Calculated properties

Compound	Symmetry	Theory	net magnetization [μ_B/atom]
gallium tin oxide Ga₄SnO₈	C2/m	r2SCANh	0.00
calcium cadmium oxide Ca₅CdO₆	C2/m	r2SCAN	0.00
Fe2(C2O4)(HPO4)2·4H2O	P21/c	r2SCAN+U	0.00
scandium niobium oxide ScNb₃O₉	P2₁/m	HSE06	0.00